Calculated properties

With GGA-PBEsol, we obtain for the (100) surface of Cd₂SeTe (#129) (6.2 Å thin film) a surface energy of 0.6 J/m².
With r2SCAN+D3(BJ), we obtain for the (112̄0) surface of Ti₂V₄W₃ (#164) (8.7 Å thin film) a density of states within about 0.2 eV of the Fermi level of 1.385 states/eV per atom.
Calculations on the (001) surface of rock-salt PbPo (6.6 Å thin film) with GGA-PBEsol yield a surface energy of 0.2 J/m².
Calculations on the (110) surface of TiRuFeGe (#216) (4.2 Å thin film) with PET-OMat-S (machine-learned potential) yield a surface energy of 2.0 J/m².
With HSE, we obtain for Br substituting for I (next to 1 In, 3 K and 2 Na) in K₂NaInI₄ (#10) (4.17% Br-doped) a lattice constant a of 8.494 Å, a lattice constant b of 4.920 Å, a lattice constant c of 8.569 Å, a mean distance from the doped site to its 6 nearest neighbours of 3.353 Å and a change in volume per atom of -0.645 %.
Calculations on Bi substituting for Ge in chalcopyrite ZnGeP2 (I-42d) (1 in 16) with MS1 (remark: doubtful: it includes the strain energy of another functional's geometry) yield a substitution energy of 2.3 eV.
Calculations on TaNb₂W₂Si₁₀ (#69) with r2SCAN-L yield a density of states within about 0.4 eV of the Fermi level of 0.235 states/eV per atom.
Calculations on HfTiNi₂Ge₄ (#99) with r2SCAN+SOC yield a density of states within about 0.4 eV of the Fermi level of 0.638 states/eV per atom.
Calculations on the (100) surface of BeZnGe₂As₄ (#82) (11.0 Å thin film) with HSE yield a mean distance to the nearest neighbour of 2.339 Å, a distance between the film's outermost nuclei of 11.33 Å and a shortest distance between two atoms of 2.202 Å.
With HSE, we obtain for the (010) surface of In2Al3As5 (Cm) (8.3 Å film) a surface energy of 0.7 J/m².
Calculations on a neutral H interstitial in Y4InSe3 (I4/mmm) (32-atom cell) with r2SCAN+D3(BJ) yield a density of states within about 0.4 eV of the Fermi level of 0.283 states/eV per atom.
Calculations on NbP₂ (#12) with GGA-PBEsol yield a formation energy of -0.8 eV per atom.
With r2SCAN+D4, we obtain for Cd₂Zn₂S₃Se (#160) a volume of 23 Å³ per atom.
Calculations on the (100) surface of Pb₄S₃Se (#59) (10.5 Å thin film) with HSE yield an ionization potential of 4.5 eV.
Calculations on V₅Al₂ (#12) with r²SCAN yield a calculated band gap of 0.0 eV.
With r2SCAN+rVV10, we obtain for Cr substituting for W (4-fold site) in La₂W₃O₁₂ (#15) (1 out of 6) a substitution energy of 2.0 eV.
Calculations on InSO₃H (#2) with GGA-PBEsol yield a volume of 13 Å³ per atom.
With Stillinger-Weber (force field), we obtain for the (100) surface of CdHgZnS₃ (#4) (6.0 Å thin film) a surface energy of 0.8 J/m².
Calculations on I substituting for Te in Cs₂PbTe₂ (#15) (1 out of 12) with HSE yield a calculated widest gap near the Fermi level of 0.872 eV, a calculated gap between filled and empty levels of 0.872 eV, a net spin moment of the cell of 1 μB and a largest spin moment on one atom of 0.283 μB.
As measured, La2O3 (P-3m1) has an electron affinity of 1.9 eV. Calculations on the (0001) surface of La₂O₃ (#167) (10.3 Å thin film) with optB86b-vdW yield an electron affinity of 1.6 eV.
With r²SCAN, we obtain for Rh₂CoAl₃ (#123) a bulk modulus of 203 GPa.
Calculations on the (010) surface of LaNbO₄ (#13) (17.0 Å thin film) with GGA-PBEsol yield an electron affinity of 3.5 eV.
With MACE-MPA-0 (machine-learned potential), we obtain for PdAuAl₄ (#123) (remark: without LO-TO splitting) a highest zone-center phonon frequency of 294 cm⁻¹.
With r²SCAN, we obtain for Rh substituting for In in zinc-blende InSb (F-43m) (1 in 16) (remark: doubtful) a substitution energy of 1.2 eV.
Calculations on Ir2AuZn3 (P4/mmm) with GGA-PBEsol (remark: without LO-TO splitting) yield a highest zone-center phonon frequency of 228 cm⁻¹.
Calculations on Cu substituting for Ga in La4Ga2Al (R-3m) (1 in 8) with r²SCAN yield a density of states within about 0.4 eV of the Fermi level of 0.876 states/eV per atom.
With PBEsol+SOC, we obtain for H4FeO2Br2 (C2/m) a largest spin moment on one atom of 3.522 μB and a largest orbital moment on one atom, in size of 0.109 μB.
With GGA-PBEsol, we obtain for Co₃Ni₃GeSi₅ (#25) a formation energy of -0.5 eV per atom.
With HSE, we obtain for Zn substituting for Au in Au2In3Sb (P-4m2) (1 in 8) a density of states within about 0.4 eV of the Fermi level of 0.320 states/eV per atom.
With TASK, we obtain for LiBaBi (#129) a calculated band gap of 1.2 eV.
With HSE, we obtain for CoNi2Cu3 (Pm) a density of states within about 0.4 eV of the Fermi level of 0.288 states/eV per atom, a spin polarisation near the Fermi level of -25.47 % and a largest spin moment on one atom of 2.191 μB.
Calculations on a freestanding sheet of HfSn₂Se₆ (#148) (2 monolayers) with r²SCAN yield an ionization potential of 6.4 eV.